Simulation summary

NH2/NH-terminated β-Si3N4(0001) (6.0 NH2/nm², 6.0 NH/nm²), etch step (*N)2SiF2 + HCOOH(g) → (*N)SiF2(OCHO) + *NH (HCOOH breaking the Si-N back bond; once the site has reacted with 1 HF; the site also has a dative bond to *NH2), lateral cell size: 1.50 nm² by r2SCAN+rVV10 -> slab valence band maximum (VBM) including surface states, relative to vacuum, before reaction -4.59 eV, energy of the lowest unoccupied state of the initial slab, referenced to vacuum -0.72 eV, change in outward dipole moment per cell from the initial surface to the transition state -0.11 e Å
Si(100)-(2×1), with one H on each dimer atom, Si atom (in C8H11O2Si; bonded to 2 O and C, and to Si of the surface) of the adsorbed product of the step Si-H* + SiPh(OMe)3 → Si-SiPh(OMe)2* + MeOH, coverage 0.85 per nm² by r2SCAN ΔSCF on r2SCAN+rVV10 geometries (remark: its lab check passed, but had no case like this; the product may have lower forms) -> Si 2p3/2 XPS peak position on a binding-energy scale zeroed at the adsorbate-free surface's vacuum level and calibrated with one measured line 105.57 eV, XPS chemical shift of Si 2p3/2 from the substrate component 1.72 eV, Si 2p3/2 CLS in the initial-state approximation, relative to the substrate peak 0.49 eV, Si 2p3/2 XPS shift due to final-state effects, measured from the substrate's own peak 1.23 eV
Ge [Fd-3m], interstitial O at the 30° Shockley partial, Burgers vector 1/6⟨112⟩, line along ⟨110⟩, glide plane (111), core structure: glide set, with its core atoms paired along the line, one defect per 16.1 Å of line by r²SCAN -> nearest-neighbor distance of O at the dislocation core, charge state 0 1.79 Å, Löwdin Q(O), core site, charge state 0 -0.73 e, distance from the dislocation core center to the most stable site, q = 0 2.4 Å, excess Voronoi cell volume in the defect-free core at its preferred segregation site (charge state 0) 5.2 %
inward diffusion of B at the Ru(0001) surface, 1.7 B atoms/nm², from its most stable site up to 2.15 Å deep to that 2.15 to 4.3 Å deep by BEEF-vdW + harmonic transition-state theory on rescaled rev-vdW-DF2 geometries and vibrations (remark: not checked against measurements) -> log₁₀ rate constant (s⁻¹) at 200 °C -13.3, log₁₀ rate constant (s⁻¹) at 300 °C -8.8, log₁₀ rate constant (s⁻¹) at 400 °C -5.6
4H-silicon carbide, P–C complex (P_Si–C_i), 4H host, defect with charge +1 and Cs point-group symmetry by HSE06 at r2SCAN's lattice (remark: the ground state's spin is unsure) -> C–C bond length at the defect 1.360 Å, shortest P–C bond length at the defect 1.702 Å
O dangling bond (backed by one Si) with F in place of the O near the interface of SiO2 on the polar faces of 4H-SiC, 3.3 Å into the a-SiO2 from interface 1, (0001) Si face of 4H-SiC in contact with SiO2 by HISS (remark: one site in one model; shallow levels aren't counted) -> stable charge state q for all Fermi levels in the 4H-SiC gap 0.00 e
the reaction SiI3N(CH3)2* → N(CH3)2* + SiI3* on Si-terminated Mo3Si(110) by harmonic transition-state theory on r2SCAN+rVV10//rev-vdW-DF2 (remark: the same calculation in rev-vdW-DF2 missed its lab check on barriers) -> lg(k_rev/s⁻¹) at 300 °C, site-normalised, unit coverages -1.3, log10 of the reaction probability per gas-surface collision at 300 °C 0.0
InGaZnO4 with an amorphous structure, In atom (neighbours O at 2.08, 2.09, 2.11, 2.17 and 2.28 Å; H at 2.02 Å; nearest metal Ga at 2.99 Å; 2.02 Å from the defect) at an O vacancy holding two H (charge +1; as two H on metals; the missing O was bonded to 3 In and 1 Zn; nearest metals Zn at 1.7 Å, In at 2.3 Å, In at 2.3 Å, In at 2.5 Å and Zn at 3.0 Å) by HSE06 on r2SCAN geometries (remark: a learned potential made the glass; the structure isn't a minimum in HSE06; this form is never the stable one in HSE06) -> s-channel spin population in the atom's projector augmented-wave sphere -0.005 electrons, spin-up minus spin-down p occupancy of the atom's PAW sphere 0.004 electrons, d-orbital spin population in the atom's PAW sphere 0.011 electrons
pristine W(110), Mo(CO)6 adsorbed on a full inhibitor layer of acetic acid (bound by AcOH → C2H3O2* + ½ H2; 7.4 per nm²), less one molecule per cell,, at a gas pressure of 10 Pa, in a 1.48 nm² simulation cell by transition-state theory on optB88-vdW//r2SCAN+rVV10 (remark: not checked against measurements; with estimated vibrations) -> log10 θ_mol,eq (fractional, non-reactive) at 250 °C -8.9
hydroxylated (-111) surface of monoclinic ZrO2, with 4.5 bridging OH groups per nm², reaction O-H* + RuCpEt(CO)2 → O-Ru(C5H5)(CO)2* + C2H6 (RuCpEt(CO)2 = dicarbonyl(cyclopentadienyl)(ethyl)ruthenium), 1.33 nm² periodic slab model by rev-vdW-DF2//r2SCAN+rVV10 (remark: r2SCAN+rVV10 missed its lab check on barriers; the saddle may be that of another motion) -> activation energy E_a referenced to the adsorbed state 1.65 eV, TS energy relative to separated reactants 0.94 eV
isolated neutral Cd–Cs diatomic system, most stable electronic state found, E = 0 for the dissociated atoms by scalar-relativistic Hartree-Fock (remark: not checked against measurements) -> interaction energy at a separation of 2.4 Å 3.874 eV, interaction energy at a separation of 2.6 Å 2.562 eV, interaction energy at a separation of 2.8 Å 1.728 eV, interaction energy at a separation of 3 Å 1.133 eV, interaction energy at a separation of 3.25 Å 0.664 eV, interaction energy at a separation of 3.5 Å 0.386 eV
WOF3 [P212121] by RPBE//rev-vdW-DF2 (remark: open d shells are described poorly without a U; only collinear orders in a small cell were searched) -> net magnetic moment per f.u. 1 μB, site magnetic moment (max.) 0.83 μB
amorphous indium-zinc oxide (1:1 In:Zn), O atom (bonded to 1 In and 3 Zn at 1.95 to 2.15 Å), non-defective cell, melt-quench realization 3 by r2SCAN with semicore states (remark: such values missed their lab check; a learned potential made the glass) -> ¹⁷O C_Q 2.81 MHz
gas-phase dissociation RuMe4 → RuMe3 + CH3 by ωB97M-V//ωB97X-D3(BJ) (remark: not checked against measurements) -> D_0 2.56 eV
interstitial N2 molecule in a-InGaZnO of composition In:Ga:Zn = 2:1:2, relative to N2 gas with E_F at the conduction band minimum, for a void-adjacent site whose q = 0 configuration is N2 bound end-on to In at 2.59 Å, distal N not metal-bound by HSE06 (remark: a learned potential made the glass; not checked against measurements; without dispersion; one site in one model) -> defect formation energy, q = 0 0.95 eV
gaseous SiHFCl, name: chlorofluorosilyl radical by r2SCAN-D4//ωB97X-D3(BJ) (remark: this method's mean absolute error is over its lab check's limit) -> electron affinity E(optimized neutral) − E(optimized anion) 1.86 eV
the gas-phase dissociative ionization e⁻ + CH2BrI → CH2I⁺ + Br + 2 e⁻ by r2SCAN-D4//ωB97X-D3(BJ) -> 0 K thermochemical limit for the reaction 11.13 eV
first transition state in the aqueous cleavage of the Si-C bond of Si(OH)3-CH(SiH3)2 (a cluster model of SiC or SiCO) by acid hydrolysis with H3O⁺, 3 further explicit waters, etchant at 1 mol/L, dissociative path; at this point: H transfer by ωB97M-V/SMD//B3LYP-D4 -> Si-C WBO (bond to leaving group) 0.52, IAO net charge q(Si) of the central atom 1.89 e, intrinsic atomic orbital (IAO) charge of the departing carbon -1.29 e
gas-phase dissociation tBuSH⁺ → StBu⁺ (rearranged) + H, parent molecule: tert-butanethiol by ωB97M-V//ωB97X-D3(BJ) (remark: not checked against measurements) -> energy of dissociation at 0 K 1.12 eV
wurtzite Al0.75Sc0.25N doped with 8.33% La on the cation sites, (0001) film, ε_xx = ε_yy = -2%, single SQS cell (Al32Sc12La4N48) by r2SCAN+rVV10 -> volume per cation 23.40 Å^3, c-to-a ratio 1.610, u_avg (wurtzite internal parameter) 0.3843, in-plane film stress, averaged over the two in-plane directions (tensile > 0) -6.3 GPa
Al(MeCp)I adsorbed on Al/Sc-terminated Al3Sc(111) by RPBE//rev-vdW-DF2 (remark: the same calculation in rev-vdW-DF2 missed its lab check; an adsorbate has partly split) -> formation energy relative to Al(s), CH4(g), HI(g) and H2(g) 5.61 eV
SiH3CH2CHCH2 adsorbed on Si-terminated PtSi(011) (axes b < a < c) by rev-vdW-DF2 -> shortest adsorbate-to-substrate C–Si bond distance 1.93 Å, max. C-C bond length (adsorbate) 1.57 Å, d_C–Si of the adsorbed species 1.90 Å, maximum Si-H bond length within the adsorbate 1.50 Å
aluminum nitride (AlN), W substituting for Al, charge +3, atom: N with 1 W at 1.88 Å and 3 Al at 2.02 Å, 1.9 Å from the defect by PBEsol ΔSCF on r2SCAN geometries (remark: such values missed their lab check) -> ΔE_B(N 1s) relative to the perfect crystal 2.85 eV
Co(CH2CHCH2)(CO)3 on Co/Si-terminated CoSi2(110) by rev-vdW-DF2 -> maximum Co-C bond length within the adsorbate 2.11 Å, d_C–C of the adsorbed species 1.41 Å, maximum C-O bond length within the adsorbate 1.16 Å